Calculated properties

Formula; Space group; Theory; Maximum phonon energy [meV]
tetragonal niobium sulfide Nb₃S₂; I4/mmm; r2SCAN; 42